Computed values

With LDA, we obtain for GeSb2Se4 in I-4m2 (remark: without LO-TO splitting) an ω_max(Γ) of 141 cm^-1.